Calculated properties

According to r2SCAN, SnGeSi6O16 in C2 has a length of lattice vector a of 15.78 angstrom, a unit cell dimension b of 7.110 angstrom and a cell length c of 7.139 angstrom. At the PBE level, Mg4Sn2SiGeN8 in P1 shows an effective mass of electrons of 0.23 m₀. According to LDA, neutral Ni_B (site 3 of 4) in FeCoNi2B4 in Pm (32-atom host supercell) has a maximum host-atom displacement of 0.197 angstrom. According to rigid-ion Morse (force field), TiGe2O6 in C2/c has a volume per atom of 13 Å³ per atom. At the r2SCAN level, the (010) surface plane of SnPb2S3 in Immm (8.8 Å slab) shows a valence band maximum below the vacuum level of 4.2 eV. According to PBE+D3(BJ), BiSb7Te12 in R3m has a ΔE_mix vs. R-3m Bi2Te3 and R-3m Sb2Te3 of 1.087 meV/atom. At the PBE level, neutral Ni_Zn in beta1-NiZn (32-atom supercell at +3% equibiaxial strain parallel to (001), Zn-rich growth conditions) shows a defect formation energy of 1.1 eV. At the PBE level, neutral Mo_Ta in TiTaMo4 in Amm2 (relative to the pure elements, supercell of 36 atoms) shows a defect formation energy of 0.1 eV. At the LDA level, GeBiSbTe4 in R3m shows a calculated direct gap E_g,dir of 0.253 eV. When GeBiSbTe4 (trigonal, R-3m) is measured, the band gap is 0.2 eV. According to LDA, Y2AlGaO6 in R3 has an effective mass of electrons of 0.59 m₀. At the PBE level, the (001) surface of AuCuSn2 in Pnnm (8.7 Å film) shows a specific surface energy of 0.7 J m-2. At the HSE06@PBE level, the (10-10) surface plane of Cs5RbCl6 in P-3m1 (4.2 Å slab) shows a calculated energy gap of 4.8 eV.